Calculated properties

We ran rev-vdW-DF2 on solid Ti(C18H15As)2Cl4 (C18H15As has SMILES c1ccc([As](c2ccccc2)c2ccccc2)cc1) (molecular crystal, space group P-1, 1 formula unit per primitive cell, an ordered model of a disordered crystal) and found that its mean Ti-Cl bond length is 2.293 Å, its mean Ti-As bond length is 2.755 Å, its shortest intermolecular C-H contact is 2.61 Å, its shortest intermolecular Cl-H contact is 2.77 Å and its shortest intermolecular H-H contact is 2.20 Å.